{"compound": "RuH(PF3)3* → RuH(PF3)2* + PF3* on Al-terminated RuAl(100)", "method": "harmonic transition-state theory on r2SCAN+rVV10//rev-vdW-DF2", "remark": "the same calculation in rev-vdW-DF2 missed its lab check on barriers; an adsorbate has partly split; only an estimate, as no saddle converged", "common logarithm of the rate constant of the back reaction in s⁻¹ per site, at 300 °C and unit coverages": 0.9}
{"compound": "Zn(C2H5)2F* + MoOF3* → MoO(C2H5)F3* + Zn(C2H5)F* on Mo(110)", "method": "harmonic transition-state theory on rev-vdW-DF2", "remark": "this method missed its lab check on barriers; the barrier may be far too high, as the path may not begin at the reactant's lowest pose; only an estimate, as no saddle converged", "common logarithm of the rate constant of the back reaction in s⁻¹ per site, at 300 °C and unit coverages": 2.9}
{"compound": "reaction P2* → 2 P* on Al-terminated θ-CuAl2(001)", "method": "harmonic transition-state theory on rev-vdW-DF2", "remark": "this method missed its lab check on barriers", "common logarithm of the rate constant of the back reaction in s⁻¹ per site, at 300 °C and unit coverages": 1.0}
{"compound": "reaction Ru(C2H5)Cp(CO)2* → Ru(cyclo[CCHCHCHCH])(C2H5)(CO)2* + H* on Ru(0001)", "method": "harmonic transition-state theory on rev-vdW-DF2", "remark": "this method missed its lab check on barriers; a ligand is bound by another atom than usual", "common logarithm of the rate constant of the back reaction in s⁻¹ per site, at 300 °C and unit coverages": -3.2}
{"compound": "the reaction Ta(NH2)F5* → Ta(NH2)F4* + F* on N-terminated ε-TaN(10-11)", "method": "harmonic transition-state theory on rev-vdW-DF2", "remark": "this method missed its lab check on barriers; the path may not begin at the reactant's pose; the saddle is mainly another motion than the bond's breaking", "common logarithm of the rate constant of the back reaction in s⁻¹ per site, at 300 °C and unit coverages": -2.5}
{"compound": "Zn(C2H5)Cl* → Zn(C2H5)* + Cl* on Co(0001)", "method": "harmonic transition-state theory on rev-vdW-DF2", "remark": "this method missed its lab check on barriers; no saddle, as the path falls straight to the products; a reactant or product has no intact minimum", "common logarithm of the rate constant of the back reaction in s⁻¹ per site, at 300 °C and unit coverages": 8.5}
{"compound": "the reaction TiCl4* + SiH3* → TiCl3* + SiH3Cl* on Si-terminated C54-TiSi2(111)", "method": "harmonic transition-state theory on r2SCAN+rVV10//rev-vdW-DF2", "remark": "the same calculation in rev-vdW-DF2 missed its lab check on barriers; a pose with a barely broken bond is lower; further bonds break past the saddle", "common logarithm of the rate constant of the back reaction in s⁻¹ per site, at 300 °C and unit coverages": 9.7}
{"compound": "the reaction Rh(Me-amd)(CO)2* → Rh(CH3NC(CH3)NCH2)(CO)2* + H* on Rh(111)", "system": "Me-amd: N,N'-dimethylacetamidinate", "method": "harmonic transition-state theory on optB88-vdW//rev-vdW-DF2", "remark": "the same calculation in rev-vdW-DF2 missed its lab check on barriers; a bond is so stretched that an adsorbate may be little more than its pieces; a ligand is bound by another atom than usual", "common logarithm of the rate constant of the back reaction in s⁻¹ per site, at 300 °C and unit coverages": 7.2}
{"compound": "AlHCl2* → AlCl2* + H* on Cu(111)", "method": "harmonic transition-state theory on r2SCAN+rVV10//rev-vdW-DF2", "remark": "the same calculation in rev-vdW-DF2 missed its lab check on barriers", "common logarithm of the rate constant of the back reaction in s⁻¹ per site, at 300 °C and unit coverages": 11.6, "common logarithm of the reaction probability per molecule striking the surface from the gas at 300 °C": 0.0}
{"compound": "MoSi2(10-11) surface reaction SiIOH* → SiOH* + I* (hexagonal crystal structure, Si-terminated slab)", "method": "harmonic transition-state theory on r2SCAN+rVV10//rev-vdW-DF2", "remark": "the same calculation in rev-vdW-DF2 missed its lab check on barriers; the surface itself rearranges; the saddle has no imaginary mode on a rigid slab; the barrier may be too low, as DFT didn't follow the whole path", "common logarithm of the rate constant of the back reaction in s⁻¹ per site, at 300 °C and unit coverages": 4.5}
{"compound": "the reaction Si3H8* + Cl* → SiH3SiH2SiH2* + HCl* on Si-terminated ZrSi2(021) (axes c < a < b)", "method": "harmonic transition-state theory on r2SCAN+rVV10//rev-vdW-DF2", "remark": "the same calculation in rev-vdW-DF2 missed its lab check on barriers; probably too high; only an estimate, as no saddle converged; further bonds break past the saddle", "common logarithm of the rate constant of the back reaction in s⁻¹ per site, at 300 °C and unit coverages": 12.4}
{"compound": "CH3C(CH2)NCCHN* → CH3C(CH)NCCHN* + H* on Al/Co-terminated CoAl(110)", "method": "harmonic transition-state theory on r2SCAN+rVV10//rev-vdW-DF2", "remark": "the same calculation in rev-vdW-DF2 missed its lab check on barriers; the energy of spin polarization is rev-vdW-DF2's; the slab's lower magnetic state isn't used", "common logarithm of the rate constant of the back reaction in s⁻¹ per site, at 300 °C and unit coverages": 6.9}
{"compound": "surface reaction AlH3I* → AlH3* + I* on the Al-terminated γ-TiAl(110) surface", "method": "harmonic transition-state theory on optB88-vdW//rev-vdW-DF2", "remark": "the same calculation in rev-vdW-DF2 missed its lab check on barriers", "common logarithm of the rate constant of the back reaction in s⁻¹ per site, at 300 °C and unit coverages": 11.8}
{"compound": "reaction HI* + O* → OH* + I* on Si-terminated MnP-type RhSi(011) (axes b < a < c)", "method": "harmonic transition-state theory on r2SCAN+rVV10//rev-vdW-DF2", "remark": "the same calculation in rev-vdW-DF2 missed its lab check on barriers; probably too high; no saddle, as the path falls straight to the products", "common logarithm of the rate constant of the back reaction in s⁻¹ per site, at 300 °C and unit coverages": -7.8}
{"compound": "the reaction CHNH* → HCN* + H* on Si-terminated tetragonal WSi2(112)", "method": "harmonic transition-state theory on rev-vdW-DF2", "remark": "this method missed its lab check on barriers; the surface itself rearranges", "common logarithm of the rate constant of the back reaction in s⁻¹ per site, at 300 °C and unit coverages": 2.0}
{"compound": "CH3* + SiI2* formation from SiI2CH3* on the (210) plane of TiSi with a terminating Si layer (unit cell edges b < c < a)", "method": "harmonic transition-state theory on optB88-vdW//rev-vdW-DF2", "remark": "the same calculation in rev-vdW-DF2 missed its lab check on barriers; a bond is so stretched that an adsorbate may be little more than its pieces; further bonds break past the saddle", "common logarithm of the rate constant of the back reaction in s⁻¹ per site, at 300 °C and unit coverages": 3.3}
{"compound": "O3* dissociation to O2* + O* on O/Ir(111) with an initial coverage of 9.7 O atoms/nm²", "system": "supercell area of 1.03 nm²", "method": "harmonic transition-state theory on r2SCAN+rVV10//rev-vdW-DF2", "remark": "the same calculation in rev-vdW-DF2 missed its lab check on clean surfaces' barriers; the layer rearranges into a higher form than its reference, and a lower one may exist; the search may have missed a lower arrangement of the layer; the barrier may be too low, as DFT didn't follow the whole path", "common logarithm of the rate constant of the back reaction in s⁻¹ per site, at 300 °C and unit coverages": 2.0, "base-10 logarithm of the reaction probability per incident gas molecule at 300 °C, if not blocked by the layer": 0.0}
{"compound": "reaction Ni(tmeda)(C2H4)Cl* → Ni(tmeda)Cl* + C2H4* on Al/Ni-terminated NiAl(110)", "system": "tmeda: tetramethylethylenediamine", "method": "harmonic transition-state theory on optB88-vdW//rev-vdW-DF2", "remark": "the same calculation in rev-vdW-DF2 missed its lab check on barriers; only an estimate, as no saddle converged", "common logarithm of the rate constant of the back reaction in s⁻¹ per site, at 300 °C and unit coverages": 10.6}
{"compound": "decomposition CHOH* → COH* + H* over Si-terminated PtSi(011), indexed with b < a < c", "method": "harmonic transition-state theory on optB88-vdW//rev-vdW-DF2", "remark": "the same calculation in rev-vdW-DF2 missed its lab check on barriers; the surface itself rearranges", "common logarithm of the rate constant of the back reaction in s⁻¹ per site, at 300 °C and unit coverages": 3.0}
{"compound": "*Al(CH3)2ClF → *Al(CH3)2Cl + *F on Al3Ti(110) (Al-terminated)", "method": "harmonic transition-state theory on optB88-vdW//rev-vdW-DF2", "remark": "the same calculation in rev-vdW-DF2 missed its lab check on barriers; an adsorbate has partly split", "common logarithm of the rate constant of the back reaction in s⁻¹ per site, at 300 °C and unit coverages": 9.7}
{"compound": "reaction SiH2Cl2* → SiH2Cl* + Cl* on Co/Si-terminated CoSi(100) precovered with 8.5 Cl per nm²", "system": "supercell area of 1.17 nm²", "method": "harmonic transition-state theory on rev-vdW-DF2", "remark": "this method missed its lab check on clean surfaces' barriers; the surface itself rearranges; the layer rearranges into a higher form than its reference, and a lower one may exist", "common logarithm of the rate constant of the back reaction in s⁻¹ per site, at 300 °C and unit coverages": 3.4}
{"compound": "Ni(CO)4* → Ni(CO)3* + CO* on Ni/Si-terminated NiSi(111) with 5.2 Si/nm² preadsorbed", "system": "supercell area of 1.16 nm²", "method": "harmonic transition-state theory on optB88-vdW//rev-vdW-DF2", "remark": "the same calculation in rev-vdW-DF2 missed its lab check on clean surfaces' barriers; the barrier may be far too high, as the top wasn't joined to the reactant; no saddle, as the path falls straight to the products", "common logarithm of the rate constant of the back reaction in s⁻¹ per site, at 300 °C and unit coverages": 2.3, "common logarithm of the reaction probability per molecule striking the surface from the gas at 300 °C": -2.6}
{"compound": "the reaction Mo(NH)Cl3* → MoNCl3* + H* on Mo/N-terminated β-Mo2N(001)", "method": "harmonic transition-state theory on optB88-vdW//rev-vdW-DF2", "remark": "the same calculation in rev-vdW-DF2 missed its lab check on barriers", "common logarithm of the rate constant of the back reaction in s⁻¹ per site, at 300 °C and unit coverages": 3.0}
{"compound": "surface step TaCl5* + AlI2* → TaCl4* + AlClI2* on the aluminum-terminated (110) face of Al3Ta", "method": "harmonic transition-state theory on r2SCAN+rVV10//rev-vdW-DF2", "remark": "the same calculation in rev-vdW-DF2 missed its lab check on barriers; the program warned about an electronic state", "common logarithm of the rate constant of the back reaction in s⁻¹ per site, at 300 °C and unit coverages": 0.2}